Simulation summary

Within HSE06, O on F's site in BaSb2F12 (P-1) (site 2i at 0.13 0.46 0.85) (remark: further charges may be stable) is found to have a charge-state transition level (0/-) referenced to the VBM of 4.28 eV and a charge-state transition level (0/-) under the CBM of 3.10 eV.

Within r2SCAN with HSE06 band edges, the point defect K_Si in 3C-carborundum is found to have a charge-state transition level (+/0) referenced to the VBM of 1.53 eV, a charge-state transition level (+/0) under the CBM of 0.70 eV, a charge-state transition level (0/-) referenced to the VBM of 2.09 eV and a charge-state transition level (0/-) under the CBM of 0.14 eV.

Ga vacancy in Ag2CdZn3Ga2S8 (P1) (site 1a at 0.49 0.34 1.0) was studied in r2SCAN with HSE06 band edges, where its charge-state transition level (2+/+) referenced to the VBM equals 0.36 eV, its charge-state transition level (2+/+) under the CBM equals 2.30 eV, its charge-state transition level (+/0) referenced to the VBM equals 0.91 eV, its charge-state transition level (+/0) under the CBM equals 1.76 eV, its charge-state transition level (0/-) referenced to the VBM equals 1.06 eV and its charge-state transition level (0/-) under the CBM equals 1.60 eV.

Li on Ca's site in Ca4Bi2O (I4/mmm) (site 4c at 0 0.5 0) was studied in HSE06, where its charge-state transition level (0/-) referenced to the VBM equals 0.00 eV and its charge-state transition level (0/-) under the CBM equals 1.43 eV.

The point defect Ba_Zr in barium zirconium oxide (BaZrO3) (#140) was studied in r2SCAN with HSE06 band edges, where its charge-state transition level (0/2-) referenced to the VBM equals 1.49 eV and its charge-state transition level (0/2-) under the CBM equals 3.21 eV.

Within PBE0, the Si_Hf-P_Si associate in hafnon (hafnium(IV) silicate) is found to have a charge-state transition level (+/0) referenced to the VBM of 5.41 eV and a charge-state transition level (0/-) referenced to the VBM of 5.53 eV.

The Y_Hf-Sr_Hf associate in ferroelectric orthorhombic hafnium(IV) oxide was studied in r2SCAN, where its charge-state transition level (0/-) referenced to the VBM equals 0.25 eV and its charge-state transition level (-/3-) referenced to the VBM equals 0.60 eV.

The point defect Vac_As in As2LaO2YZn2 (#99) (site 1a at 0 0 0.46) was studied in DD-RSH-CAM, where its charge-state transition level (+/0) referenced to the VBM equals 1.32 eV, its charge-state transition level (+/0) under the CBM equals 0.46 eV, its charge-state transition level (0/-) referenced to the VBM equals 1.39 eV, its charge-state transition level (0/-) under the CBM equals 0.39 eV, its charge-state transition level (-/2-) referenced to the VBM equals 1.59 eV and its charge-state transition level (-/2-) under the CBM equals 0.20 eV.

Within HSE06, the point defect Mg_Ge in hexagonal germanium(IV) oxide (remark: the host may rearrange around Mg_Ge(0)) is found to have a charge-state transition level (0/-) referenced to the VBM of 2.44 eV and a charge-state transition level (0/-) under the CBM of 3.02 eV.

Within HSE06, the point defect Be_i in Be2SSe (#122) (remark: further charges may be stable) is found to have a charge-state transition level (2+/0) referenced to the VBM of 2.80 eV and a charge-state transition level (2+/0) under the CBM of 0.90 eV.

S on O's site next to a vacancy of Zn in wurtzite ZnO (P63mc) was studied in PBE0 (remark: S_O–v_Zn can rearrange into a lower defect), where its charge-state transition level (+/0) referenced to the VBM equals 1.42 eV and its charge-state transition level (0/2-) referenced to the VBM equals 2.05 eV.

Within r2SCAN+rVV10 with HSE06 band edges, the point defect C_Te in zinc telluride (ZnTe) (remark: further charges may be stable) is found to have a charge-state transition level (-/2-) referenced to the VBM of 0.40 eV and a charge-state transition level (-/2-) under the CBM of 1.92 eV.

F on O's site in Sr2RhTaO6 (I4/m) (site 8h at 0.22 0.29 0) was studied in HSE06 (remark: further charges may be stable), where its charge-state transition level (+/0) referenced to the VBM equals 2.16 eV and its charge-state transition level (+/0) under the CBM equals 0.86 eV.

Within r2SCAN with HSE06 band edges, the point defect Sr_Cs in Cs3H5Zn (#140) (site 8h at 0.18 0.68 0) is found to have a charge-state transition level (+/0) referenced to the VBM of 3.61 eV and a charge-state transition level (+/0) under the CBM of 0.10 eV.

The point defect C_Zr in hafnium zirconate (HfZrO4) (#65) was studied in HSE06, where its charge-state transition level (4+/0) referenced to the VBM equals 0.90 eV, its charge-state transition level (4+/0) under the CBM equals 4.41 eV, its charge-state transition level (0/2-) referenced to the VBM equals 4.53 eV and its charge-state transition level (0/2-) under the CBM equals 0.78 eV.

Within HSE06, Sm on Hg's site in HgZn2Te3 (Cc) (remark: 4f levels left out) is found to have a charge-state transition level (+/0) referenced to the VBM of 1.44 eV and a charge-state transition level (+/0) under the CBM of 0.00 eV.